Calculated properties

## amorphous phase of In-Ga-Zn-O with 2:1:3 cation stoichiometry, O atom (bonded to 4 Zn; 2.95 Å from the defect) at an O vacancy holding one H (charge +1; as H on metal; the missing O was bonded to 1 In and 2 Zn; nearest metals Zn at 1.8 Å, In at 2.0 Å, Zn at 2.6 Å, Zn at 3.4 Å and Zn at 3.4 Å)
r²SCAN results
remark: not checked against measurements; a learned potential made the glass; without the cell's charged background, about 0.2 eV higher per unit of positive charge; with the core hole its sign may differ
initial-state oxygen 1s core-electron binding energy minus its mean value in the film without defects: 0.09 eV
initial-state O 1s core-level binding energy shift relative to the same atom in the defect-free structure: 0.21 eV

## surface reaction of adsorbed Ni(CH2CHCH2)2 with adsorbed H, giving adsorbed Ni(CH2CHCH2) and CH3CHCH2, on the mixed Ni/Si-terminated (010) face of NiSi with axes ordered b < a < c
RPBE//rev-vdW-DF2 results
remark: a much lower path may exist; only an estimate, as no saddle converged
activation energy Ea (reference: reactants adsorbed separately): 1.89 eV

## reaction HfI4(g) + 1/2 Si2Cl6(g) + 7/2 H2(g) → HfSi(s) + 3 HCl(g) + 4 HI(g)
r2SCAN+rVV10//rev-vdW-DF2 results
remark: this method missed its lab check, putting depositions too far uphill
electronic energy change of the reaction, ΔE: 5.82 eV
Gibbs reaction energy at 200 °C, all gases at 1 bar each: 4.32 eV
Gibbs reaction energy at 300 °C, all gases at 1 bar each: 4.03 eV
Gibbs reaction energy at 400 °C, all gases at 1 bar each: 3.74 eV

## Si vacancy near the pseudomorphic Si0.5Ge0.5/Si(001) interface, 7.5 Å into the Si from interface 1, at a site bonded to 4 Si, Fermi level at the VBM of Si0.5Ge0.5, against Si
r²SCAN results
remark: one site in one model; not checked against measurements
ΔEf, charge state +2: 4.83 eV
ΔEf, charge state +1: 4.38 eV
ΔEf, charge state 0: 3.99 eV
ΔEf, charge state -1: 4.04 eV
ΔEf, charge state -2: 4.20 eV